Calculated properties

CaRuO$_4$ (space group I4$_1$/amd, #141) / DFT-r2SCAN / volume: 14.7 Å3/atom
ZnTe (space group P6$_4$22, #181), Zn 2p, reference: zinc, in space group 194 / DFT-r2SCAN / VBM-referenced binding energy (BE): 1021.89 eV / core-level shift (CLS): 0.09 eV / initial-state component of the XPS chemical shift: -0.72 eV / core-level shift due to final-state effects: 0.81 eV